Simulation summary

Calculations on tetragonal BaPbGe2O6 in No. 123 with MACE-MPA-0 (machine-learned potential) yield a bulk elastic modulus of 157 GPa.
With PET-MAD-S 1.6+D3(BJ) (machine-learned potential), we obtain for rhombohedral ordered In0.5Sc0.5N in No. 160 a bulk elastic modulus of 138 GPa.